Calculated properties

At the PBEsol level, orthorhombic CaMgSn2O6 [Pmn21, orthorhombic] shows an effective mass of electrons of 0.32 m₀.